When RbVMoCl$_{6}$ (rubidium vanadium molybdenum chloride) in P3m1 is calculated with HSE06, the calculated band gap E$_{g}$ is 2.73 eV. We ran r2SCAN on ordered Hf$_{1.5}$Ti$_{0.5}$Ni in Fd$\bar{3}$m and found that its calculated band gap E$_{g}$ is 0.00 eV. When KSmS$_{2}$ (potassium samarium sulfide) in R$\bar{3}$m is calculated with HSE06 (remark: 4f levels left out), the calculated band gap E$_{g}$ is 3.11 eV. We ran r2SCAN on Li2FeI4 in P-42m and found that its calculated band gap E$_{g}$ is 0.93 eV.